formula; system; functional; remark; result
bare Ru(0001) slab; Cl atom (bonded to 3 Ru of the surface) of adsorbed atomic Cl, surface coverage 0.99 nm⁻²; PBEsol ΔSCF on r2SCAN+rVV10 geometries; -; Cl 2p3/2 BE (vs. EF, one-point calibration to experiment) 198.98 eV
hydroxylated MgO(111) surface with 13.1 bridging OH groups per nm²; "Cl atom (bonded to Hf; accepting an H bond from O; one of 4 alike) of intact adsorbed HfCl4, surface coverage 1.09 nm⁻²"; HSE06 ΔSCF on r2SCAN+rVV10 geometries; its lab check passed, but had no case like this; Cl 2p3/2 binding energy (referenced to the vacuum level of the adsorbate-free surface, calibrated to one measured line) 200.62 eV
bare Ir(111) slab; "Cl atom (bonded to Ga, and to Ir of the surface; one of 2 alike) of intact adsorbed GaCl3, surface coverage 0.98 nm⁻²"; r2SCAN ΔSCF on r2SCAN+rVV10 geometries; "its lab check passed, but had no case like this; at best metastable, as a reacted form is lower"; Cl 2p3/2 BE (vs. EF, one-point calibration to experiment) 198.05 eV
amorphous Al2O3 with 7.2 OH groups/nm²; "Cl atom (bonded to Ta; accepting an H bond from O; one of 4 alike) of intact adsorbed TaCl5, surface coverage 0.90 nm⁻²"; r2SCAN ΔSCF on r2SCAN+rVV10 geometries; "its lab check passed, but had no case like this; one small patch, and a learned potential made the glass; the surface is metastable, as it has a lower form; a bond of the surface opens"; Cl 2p3/2 binding energy (referenced to the vacuum level of the adsorbate-free surface, calibrated to one measured line) 203.28 eV
monoclinic HfO2(-111) fluorinated to 18.3 F atoms/nm²; "Cl atom (bonded to Hf; one of 3 alike) of intact adsorbed HfCl4, surface coverage 0.76 nm⁻²"; HSE06 ΔSCF on r2SCAN+rVV10 geometries; "its lab check passed, but had no case like this; the surface is metastable, as it has a lower form; partly dissociated, with a bond stretched by over 18%; a bond of the surface opens"; Cl 2p3/2 binding energy (referenced to the vacuum level of the adsorbate-free surface, calibrated to one measured line) 204.86 eV
clean NiAl(110); Cl atom (bonded to Si) of intact adsorbed SiH3Cl, surface coverage 1.08 nm⁻²; RPBE ΔSCF on r2SCAN+rVV10 geometries; "its lab check passed, but had no case like this; partly dissociated, with a bond stretched by over 18%; at best metastable, as a reacted form is lower"; Cl 2p3/2 BE (vs. EF, one-point calibration to experiment) 199.04 eV
Si(100)-(2×1), with one F on each dimer atom; "Cl atom (in CH3AlCl; bonded to Al) of reacted AlMe2Cl (split into CH3AlClF (with F from the slab, on F) and CH3 (on Si)), coverage 0.85 per nm²"; PBEsol ΔSCF on r2SCAN+rVV10 geometries; "its lab check passed, but had no case like this; other products may be lower"; Cl 2p3/2 binding energy (referenced to the vacuum level of the adsorbate-free surface, calibrated to one measured line) 204.90 eV
bare NiSi(010), in the setting Pnma, whose b is the shortest axis; "Cl atom (in CH3Cl2Si; bonded to Si, and to Ni of the surface) of reacted SiMeCl3 (split into CH3Cl2Si (on Ni and Si) and Cl (on Si)), coverage 0.89 per nm²"; RPBE ΔSCF on r2SCAN+rVV10 geometries; "its lab check passed, but had no case like this; the thin slab distorts; the surface is metastable, as it has a lower form; other products may be lower"; Cl 2p3/2 BE (vs. EF, one-point calibration to experiment) 199.53 eV
clean TiN(100); Cl atom (bonded to Ti of the surface) of adsorbed atomic Cl, surface coverage 0.86 nm⁻²; PBEsol ΔSCF on r2SCAN+rVV10 geometries; its lab check passed, but had no case like this; Cl 2p3/2 BE (vs. EF, one-point calibration to experiment) 198.07 eV
hydroxylated monoclinic ZrO2(-111) surface (4.5 bridging OH/nm²); "Cl atom (in C3H7Cl2Si; bonded to Si, and to Zr of the surface; Cl-Si 2.20 Å, Cl-surface Zr 2.74 Å) of reacted Si(nPr)Cl3 (split into C3H7Cl2Si (on O and Zr) and Cl (on Zr)), surface coverage 0.75 nm⁻²"; PBEsol ΔSCF on r2SCAN+rVV10 geometries; "its lab check passed, but had no case like this; other products may be lower"; Cl 2p3/2 binding energy (referenced to the vacuum level of the adsorbate-free surface, calibrated to one measured line) 204.35 eV
bare Cu(111) slab; "Cl atom (bonded to Hf, and to Cu of the surface; one of 3 alike) of intact adsorbed HfCl4, surface coverage 1.14 nm⁻²"; PBEsol ΔSCF on r2SCAN+rVV10 geometries; its lab check passed, but had no case like this; Cl 2p3/2 BE (vs. EF, one-point calibration to experiment) 198.53 eV
dimerized (100) surface of Si0.5Ge0.5 with (2×1) periodicity and one hydrogen atom adsorbed on each dimer atom; "Cl atom (bonded to Hf; one of 4 alike) of intact adsorbed HfCl4, surface coverage 0.82 nm⁻²"; r2SCAN ΔSCF on r2SCAN+rVV10 geometries; "its lab check passed, but had no case like this; one random arrangement of the alloy"; Cl 2p3/2 binding energy (referenced to the vacuum level of the adsorbate-free surface, calibrated to one measured line) 204.30 eV